First-principles data

DFT-PBE run on YScAlN3 (Amm2, no. 38) (remark: doubtful: it includes the strain energy of another functional's geometry) finished: formation energy = -1.37 eV/atom